At the r²SCAN+rVV10 level, the (001) surface of Ta3O4F7 (space group C2/m) shows an ionization potential of 10.62 eV.

According to r²SCAN+D4, the (0001) surface of AlB2N3 (space group P-62m) has an ionization potential of 5.35 eV.